Calculated properties

Compound  Symmetry  Theory  Result
GaSbO4 (gallium antimonate)  I41md  HISS  theoretical band gap by HISS 3.98 eV; theoretical excess of the least direct gap over the band gap by HISS 0.00 eV
(0 2 1) CsMoOBr2F3 surface  C2/m  r²SCAN+rVV10  surface energy 0.12 J/m²